DFT results

When Re2BC (space group P-3m1) is calculated with r2SCAN meta-GGA, the shear modulus of elasticity is 283 GPa and the elastic modulus is 687 GPa.